DFT results

Compound; Symmetry; Theory; Result
La2Ir4Ga3Al; P-4m2, #115; r²SCAN; resistivity–mean free path product along the worst axis 24.6 ×10⁻¹⁶ Ω m²
NiCu; Pnma, #62; r²SCAN; formation enthalpy 0.1 eV per atom
Sc2MgZnGa2; P-6m2; r²SCAN; "spectral width of the indefinite-permittivity range 0.00 eV; mean imaginary dielectric constant ε₂ due to interband transitions at wavelengths of 800 to 2500 nm 32"
CaRh2; P63/mmc, #194; r²SCAN; "minimum Rh–Rh interatomic distance 2.60 Å; minimum Ca–Rh interatomic distance 3.08 Å"
HfZrRh2; Cmcm, #63; r²SCAN; electronic DOS at the Fermi energy 0.37 per eV per atom
Cu3Mo2O10; P21/c, #14; r²SCAN; "average Bader volume of Cu 9.2 Å3; average Bader volume of Mo 11.3 Å3; average Bader volume of O 15.5 Å3"
Y3Mg3Ir2Cu; P-62m; r²SCAN; "DOS(E_F) (with SOC) 0.61 per eV per atom; E_coh (SOC) 4.32 eV per atom"
MgIr4Al3; P4/mmm; r²SCAN; "unscreened plasma energy of the conduction electrons 6.02 eV; lowest of the three principal unscreened plasma energies 5.94 eV; energy of the lowest-lying plasmon 19.96 eV; solar-weighted absorptance of an optically thick sample 45 %; luminous transmittance of a 10 nm thick film 31 %; spectral width of the indefinite-permittivity range 0.00 eV"